Computed values

With HSE06 + spin-orbit coupling, we obtain for n-type carriers in ZnSrSi (P63/mmc) a maximum PF/τ at 300 K of 3.9 ×10¹⁰ W/(m K² s), a maximum PF/τ at 600 K of 13 ×10¹⁰ W/(m K² s) and a maximum PF/τ at 900 K of 22 ×10¹⁰ W/(m K² s). Calculations on n-type carriers in defect chalcopyrite Ga2ZnS4 with r2SCAN + spin-orbit coupling yield a maximum power factor per unit relaxation time (PF/τ) for Seebeck magnitudes ≥ 100 μV/K at 300 K of 2.0 ×10¹⁰ W/(m K² s), a maximum power factor per unit relaxation time (PF/τ) for Seebeck magnitudes ≥ 100 μV/K at 600 K of 5.5 ×10¹⁰ W/(m K² s) and a maximum power factor per unit relaxation time (PF/τ) for Seebeck magnitudes ≥ 100 μV/K at 900 K of 25 ×10¹⁰ W/(m K² s). With HSE06 + spin-orbit coupling, we obtain for positive charge carriers (holes) in Sc2SiO5 (I41/amd) a maximum PF/τ at 300 K of 28 ×10¹⁰ W/(m K² s), a maximum PF/τ at 600 K of 46 ×10¹⁰ W/(m K² s) and a maximum PF/τ at 900 K of 53 ×10¹⁰ W/(m K² s). Calculations on n-type carriers in ZnCd2MgSe4 (I-4) with r2SCAN + spin-orbit coupling yield a maximum PF/τ at 300 K of 1.5 ×10¹⁰ W/(m K² s), a maximum PF/τ at 600 K of 4.2 ×10¹⁰ W/(m K² s) and a maximum PF/τ at 900 K of 7.4 ×10¹⁰ W/(m K² s). With r2SCAN + spin-orbit coupling, we obtain for n-type carriers in AgBS2 (R3c) a maximum PF/τ at 300 K of 14 ×10¹⁰ W/(m K² s), a maximum PF/τ at 600 K of 20 ×10¹⁰ W/(m K² s) and a maximum PF/τ at 900 K of 21 ×10¹⁰ W/(m K² s). With HSE06 + spin-orbit coupling, we obtain for positive charge carriers (holes) in Be2MgN2 (P-3m1) a maximum PF/τ at 300 K of 11 ×10¹⁰ W/(m K² s), a maximum PF/τ at 600 K of 33 ×10¹⁰ W/(m K² s) and a maximum PF/τ at 900 K of 61 ×10¹⁰ W/(m K² s). Calculations on positive charge carriers (holes) in La2O5C (Ama2) with r2SCAN + spin-orbit coupling yield a maximum PF/τ at 300 K of 12 ×10¹⁰ W/(m K² s), a maximum PF/τ at 600 K of 22 ×10¹⁰ W/(m K² s) and a maximum PF/τ at 900 K of 27 ×10¹⁰ W/(m K² s). Calculations on n-type carriers in NbAlSr2O6 (Fm-3m) with r2SCAN + spin-orbit coupling yield a maximum PF/τ at 300 K of 23 ×10¹⁰ W/(m K² s), a maximum PF/τ at 600 K of 57 ×10¹⁰ W/(m K² s) and a maximum PF/τ at 900 K of 80 ×10¹⁰ W/(m K² s). With r2SCAN + spin-orbit coupling, we obtain for positive charge carriers (holes) in SnSr3Se4 (Pmm2) (remark: The undoped crystal's own electrons and holes change the coefficient by 10 μV/K or more up to 10¹⁸ per cm³ at 900 K, and the second set's often at heavier doping and lower temperature too. Those values hang on the gap, and on giving electrons and holes the same relaxation time. r2SCAN usually makes a gap too narrow. HSE06 gives these bands a gap of 0.98 eV) a maximum PF/τ at 300 K of 4.6 ×10¹⁰ W/(m K² s), a maximum PF/τ at 600 K of 12 ×10¹⁰ W/(m K² s) and a maximum PF/τ at 900 K of 21 ×10¹⁰ W/(m K² s). Calculations on positive charge carriers (holes) in AlCs3Ge2O7 (C2/c) with r2SCAN + spin-orbit coupling (remark: The holes are so heavy that they may hop rather than move in bands, which the calculation assumes) yield a maximum PF/τ at 300 K of 3.7 ×10¹⁰ W/(m K² s), a maximum PF/τ at 600 K of 3.5 ×10¹⁰ W/(m K² s) and a maximum PF/τ at 900 K of 3.4 ×10¹⁰ W/(m K² s). With r2SCAN + spin-orbit coupling, we obtain for positive charge carriers (holes) in Sn2InBr5 (I4/mcm) a maximum PF/τ at 300 K of 22 ×10¹⁰ W/(m K² s), a maximum PF/τ at 600 K of 31 ×10¹⁰ W/(m K² s) and a maximum PF/τ at 900 K of 33 ×10¹⁰ W/(m K² s). Calculations on n-type carriers in Ca3P2 (C2/m) with HSE06 + spin-orbit coupling yield a maximum PF/τ at 300 K of 17 ×10¹⁰ W/(m K² s), a maximum PF/τ at 600 K of 36 ×10¹⁰ W/(m K² s) and a maximum PF/τ at 900 K of 48 ×10¹⁰ W/(m K² s).